{"compound": "cesium silver gold telluride Cs2AgAuTe2", "space_group": "#187", "system": "-0.5% strain applied along the [0001] axis", "method": "DFT-r2SCAN", "mean transverse strain ε_trans [%]": 0.059}
{"compound": "cobalt zinc germanide Co2Zn2Ge", "space_group": "#164", "system": "-2.4% strain applied along the [11-20] axis", "method": "DFT-r2SCAN", "mean transverse strain ε_trans [%]": 0.831}